compound & space group & method & result \\
\hline
SrCuNiF$_{6}$ & C2 & r2SCAN+U & Cu atomic magnetic moment μ(Cu) 0.82 μ_B; Ni atomic magnetic moment μ(Ni) 1.74 μ_B \\
AcAg$_{2}$HgF$_{8}$ & P$\bar{1}$ & DFT-r2SCAN & Ag atomic magnetic moment μ(Ag) 0.32 μ_B \\